{"formula": "β-Si3N4", "case": "substitutional iridium on the silicon site, charge 0, spin 1/2, about Cs symmetry, nucleus: Si with 4 N at 1.71 to 1.72 Å, 3.14 Å from the atom with the most spin", "xc": "DD-PBE0 on HSE06 geometries", "remark": "the isotropic part lacks core polarization", "isotropic ²⁹Si hyperfine coupling a [MHz]": -11.6, "axial ²⁹Si hyperfine coupling b (A∥ = a + 2b) [MHz]": -1.70}